Computed values

| Formula | Case | Method | Result |
|---|---|---|---|
| t-phase HfO<sub>2</sub> (space group P42/nmc) with 6.25 cation% Ce | clamped to the polar phase's (111) plane at 0% biaxial strain, in its own lowest orientation, one quasi-random Hf30Ce2O64 cell | r²SCAN+rVV10 | average Bader charge per Ce atom 2.42 e; average Bader charge per Hf atom 2.74 e; average Bader charge per O atom -1.36 e |
| t-phase ZrO<sub>2</sub> (space group P42/nmc) with 6.25 cation% Ce | clamped to the polar phase's (001) plane at -2% biaxial strain, in its own lowest orientation, one quasi-random Zr30Ce2O64 cell | r²SCAN+rVV10 | average Bader charge per Ce atom 2.41 e; average Bader charge per Zr atom 2.70 e; average Bader charge per O atom -1.34 e |